[DD-PBE0 on HSE06 geometries] 4H-SiC (space group P6_3mc), boron-oxygen pair (B_{C}–O_{i}), 4H polytype, charge +2, spin 1/2, on the quasi-cubic site of C, about Cs symmetry, nucleus: Si with 4 C at 1.88 to 1.90 Å, 2.91 Å from the atom with the most spin: spin-up minus spin-down electron count in the atom's Voronoi cell = 0.007 electrons
[r2SCAN with HSE06 band edges] cubic AlAs, substitutional scandium on the aluminum site, Δμ_i = 0 for all elements, relative to the elemental phases (remark: not checked against measurements): defect formation enthalpy with the Fermi energy at midgap = -0.47 eV, favored charge state for the Fermi level at the gap center = 0.00 e
[r2SCAN+rVV10] bare W(110), MoCl5 adsorbed on a full inhibitor layer of 2,2,6,6-tetramethyl-3,5-heptanedione (enol) (bound by Hthd → C11H19O2* + ½ H2; 1.3 per nm²), 1.48 nm² cell (remark: not checked against measurements): ΔE_ads for the molecularly adsorbed state (negative = stable) = -3.31 eV
[optB88-vdW//rev-vdW-DF2] SiF2I2 on Si-terminated tetragonal MoSi2(112) (remark: the same calculation in rev-vdW-DF2 missed its lab check): adsorbate binding energy (negative = attractive) = -0.66 eV, formation energy (gas-phase reference states: HF, SiH4, HI, H2) = -4.55 eV